Compound  System  Functional  Remark  Vertical trap level above EV of orthorhombic Hf₀.₅Zr₀.₅O₂ for charge 0 to +1 [eV]  Reorganization energy in the final charge state, q = 0 → +1 [eV]  Configuration coordinate displacement ΔQ for the +1/0 transition [amu^½ Å]
interstitial H near the interface of orthorhombic Hf0.5Zr0.5O2(100) on amorphous Al2O3  3.5 Å into the amorphous Al2O3 from interface 1, bonded to 1 O at charge +1, bonded to 2 Al at charge -1  hybrid DFT (HSE06)  one site in one model; one charge is only metastable; its depth differs with its charge; this method missed its lab check; includes rebonding  0.64  5.13  8.2